{"compound": "Ag5Al6", "space_group": "C2/m, monoclinic", "system": "(100)-oriented surface, 9.3 Å film", "method": "HISS", "D(E) averaged from about 0.2 eV below to about 0.2 eV above E_F [states/eV per atom]": 0.234}
{"compound": "ordered Mg0.5Cd0.25Zn0.25O", "space_group": "P4/mmm, tetragonal", "system": "neutral Zn vacancy (V_Zn), 32-atom cell", "method": "DFT (r2SCAN)", "average displacement of first-nearest-neighbor atoms away from the defect site [Å]": 0.217, "maximum displacement of a host atom from its unrelaxed position [Å]": 0.370}